| crystal | symmetry | case | theory | remark | ⁸⁹Y principal hyperfine coupling constant (smallest in magnitude) [MHz] | ⁸⁹Y HFC principal value (middle in magnitude) [MHz] | yttrium-89 principal hyperfine coupling of greatest magnitude [MHz] |
|---|---|---|---|---|---|---|---|
| cubic Y$_{2}$O$_{3}$ | Ia$\bar{3}$ | Ge-Hf pair (Ge$_\text{Y}$–Hf$_\text{Y}$), charge -1, spin 1/2, on the Y site with 6 O at a mean 2.28 Å and the Y site with 6 O at a mean 2.28 Å, about C1 symmetry, nucleus: Y with 6 O at 2.20 to 2.35 Å, 3.42 Å from the atom with the most spin | HSE | the isotropic part lacks core polarization | -7.47 | -7.85 | -12.5 |
| baddeleyite (ZrO$_{2}$) | - | Y-H pair (Y$_\text{Zr}$–H$_\text{i}$), charge +1, spin 1/2, about C1 symmetry, nucleus: Y with 7 O at 2.16 to 2.47 Å, part of the defect, 2.47 Å from the atom with the most spin | HSE | a lower, rearranged state exists; the isotropic part lacks core polarization | 1.32 | 1.38 | -4.55 |